DFT results

Within r²SCAN, Ga replacing Al (next to 6 Al, 4 Co, 2 Ni and 2 Ru) in orthorhombic Al₆NiCo₃Ru₂ (Pmmm) (1 out of 12) (remark: doubtful) is found to have a ΔE_sub of 0.50 eV.
Ge replacing Al in hexagonal AlZn₂Pt (P6₃/mmc) (1 out of 8) was studied in GGA-PBEsol, where its ΔE_sub equals 0.78 eV.
Ta replacing U in hexagonal CuUSb (P6₃/mmc) (1 out of 12) was studied in r²SCAN (remark: doubtful), where its ΔE_sub equals 2.15 eV.
Within LDA, Rb replacing K in cubic KH (Fm3̄m) (1 out of 16) (remark: doubtful: it includes the strain energy of another functional's geometry) is found to have a ΔE_sub of 0.12 eV.
Zn replacing In (next to 4 As) in orthorhombic In₂PAs (Pmn2₁) (1 out of 16) was studied in GGA-PBEsol (remark: doubtful), where its ΔE_sub equals 0.46 eV.
Te replacing Sb in tetragonal Al₃GaSb₄ (I4̄2m) (1 out of 20) was studied in LDA (remark: doubtful: it includes the strain energy of another functional's geometry), where its ΔE_sub equals 0.26 eV.
Sn replacing Bi in rhombohedral BiCu₂TlCl₆ (R3̄) (1 out of 4) was studied in MACE-MPA-0 (machine-learned potential), where its ΔE_sub equals 0.02 eV.
Within r²SCAN+SOC, In substituting for Sn (next to 4 Au and 2 Sb) in AuSn3Sb2 (I4/mmm) (1 in 15) (remark: doubtful: it includes the strain energy of another functional's geometry) is found to have a ΔE_sub of -0.21 eV.
Within r²SCAN+rVV10, Co replacing Al in monoclinic AlGaMg₃N₄ (Cc) (1 out of 4) is found to have a ΔE_sub of 4.02 eV.
Within MACE-MPA-0 (machine-learned potential), Br replacing Te in trigonal Hf₃S₃Se₂Te (P3m1) (1 out of 4) (remark: doubtful: it includes the strain energy of another functional's geometry) is found to have a ΔE_sub of -0.99 eV.
Within GGA-PBEsol, Te substituting for Se (next to 4 Zn) in CdZn7S6Se2 (P1) (1 in 4) is found to have a ΔE_sub of 0.87 eV.
Pd replacing Ti (site 1 of 2) in orthorhombic TiBaO₃ (C222₁) (1 out of 6) was studied in GGA-PBEsol (remark: doubtful), where its ΔE_sub equals 8.37 eV.